| Compound | Space group | Method | Density of states within about 0.4 eV of the Fermi energy [states/eV per atom] |
|---|---|---|---|
| Ca2LaYGa4Si4 | C2/m | SOGGA11 | 0.357 |